Calculated properties

[r2SCAN+rVV10] fluorinated m-HfO₂(1̄11) with 18.3 F/nm², reaction HfBr* + 3 F* → Hf vacancy + HfF3Br(g) at a top Hf atom (originally bonded to already come out onto the surface, 6.3 Å from its site, and has 6 F), for a reconstructed variant of the surface, lateral cell area 1.31 nm² (remark: not checked against measurements; the surface has many rebuilt forms, and lower ones may exist; the surface is metastable, as it has a lower form): E_des of the etch product = 3.02 eV
[RPBE//r2SCAN+rVV10] α-AlF₃ (011̄2) surface with one additional AlF₃ unit on it, reaction Al(NMe3)* + 3 F* → AlF3(NMe3)(g) at the added Al atom (originally bonded to 5 F), simulation cell with a 1.92 nm² cross-section parallel to the surface (remark: not checked against measurements; a state may be metastable): E_des of the etch product = 1.10 eV
[HSE06-D3(BJ)//r2SCAN+rVV10] bare amorphous Al2O3, reaction AlCl3(CO)2* + 3 H* (on O) → Al vacancy holding 3 H + AlCl3(CO)2(g) at a top Al atom (originally bonded to 3 O), 1.11 nm² cell (remark: not checked against measurements; a state may be metastable; one patch of a glass that a learned potential made): E_des of the etch product = 2.31 eV